PBEsol gives Sc<sub>4</sub>PSeS<sub>2</sub> [#74] (Imma order with 62% unlike pairs) a density of states within about 0.4 eV of the Fermi level of 0.450 states/eV per atom and an energy relative to the P2/m order of 16.65 meV/atom.
r2SCAN+rVV10 predicts that SiBi<sub>4</sub>Te<sub>7</sub> [#164] (-0.75% biaxial strain in the (0001) plane) has an energy relative to the unstrained cell of 0.865 meV/atom and a mean in-plane stress, positive in tension of -0.554 GPa.
r2SCAN predicts that PtMoO<sub>4</sub> [#13] (on the lattice of NiMoO4) has a reflectance at 589 nm of 47.85 %, a refractive index at 589 nm of 2.944, an extinction coefficient at 589 nm of 2.651, a refractive index at 193 nm of 2.087 and an extinction coefficient at 193 nm of 1.474.
mBJ gives Sr<sub>2</sub>LaNbO<sub>6</sub> [#12] (remark: doubtful) a mean electron mass of 1.44 m_e.